DFT (r2SCAN) run on Y3Sb5O12 [P4mm, No. 99] finished: elongation of the equilibrium shape = 1, flatness of the equilibrium shape = 4.45, share of the equilibrium shape on its main form of face = 59 %, mean surface energy of the equilibrium shape = 0.27 J/m², formation energy of a 5 nm particle = -2.237 eV per atom